Simulation summary

Q: What does DFT (r2SCAN) give for hexagonal Ir6WZr (P-6m2)?
A: The imaginary dielectric function ε_2 (interband only) at 3 eV is 29 and the imaginary dielectric function ε_2 (interband only) at 5 eV is 17.

Task: estimate the r²SCAN+rVV10 result for Y8ZnAs3Te4 (R-3m).
Answer: imaginary dielectric function ε_2 (interband only) at 3 eV 8.1 and imaginary dielectric function ε_2 (interband only) at 5 eV 9.7

Task: estimate the DFT (r2SCAN) result for PtSi (R-3m).
Answer: imaginary dielectric function ε_2 (interband only) at 3 eV 7.2 and imaginary dielectric function ε_2 (interband only) at 5 eV 7.9

Task: estimate the DFT (r2SCAN) result for LuCu3Al2 (Cmmm).
Answer: imaginary dielectric function ε_2 (interband only) at 0.5 eV 72, imaginary dielectric function ε_2 (interband only) at 0.75 eV 37, imaginary dielectric function ε_2 (interband only) at 1 eV 17, imaginary dielectric function ε_2 (interband only) at 1.25 eV 14, imaginary dielectric function ε_2 (interband only) at 1.5 eV 14 and imaginary dielectric function ε_2 (interband only) at 2 eV 13

Task: estimate the DFT (r2SCAN) result for orthorhombic AlPd2Ba2 (Fdd2).
Answer: imaginary dielectric function ε_2 (interband only) at 3 eV 8.3 and imaginary dielectric function ε_2 (interband only) at 5 eV 5.4

Task: estimate the r²SCAN+rVV10 result for orthorhombic TeSe (Pmmn).
Answer: imaginary dielectric function ε_2 (interband only) at 0.5 eV 32, imaginary dielectric function ε_2 (interband only) at 0.75 eV 12, imaginary dielectric function ε_2 (interband only) at 1 eV 5.6, imaginary dielectric function ε_2 (interband only) at 1.25 eV 4.9, imaginary dielectric function ε_2 (interband only) at 1.5 eV 5.0 and imaginary dielectric function ε_2 (interband only) at 2 eV 7.4

Q: What does DFT (r2SCAN) give for rhombohedral Ga2Au2Mg2Sr (R-3m)?
A: The imaginary dielectric function ε_2 (interband only) at 0.5 eV is 52, the imaginary dielectric function ε_2 (interband only) at 0.75 eV is 36, the imaginary dielectric function ε_2 (interband only) at 1 eV is 27, the imaginary dielectric function ε_2 (interband only) at 1.25 eV is 18, the imaginary dielectric function ε_2 (interband only) at 1.5 eV is 11 and the imaginary dielectric function ε_2 (interband only) at 2 eV is 7.9.

Task: estimate the DFT (r2SCAN) result for orthorhombic AlGa2 (Cmmm).
Answer: imaginary dielectric function ε_2 (interband only) at 3 eV 3.9 and imaginary dielectric function ε_2 (interband only) at 5 eV 0.79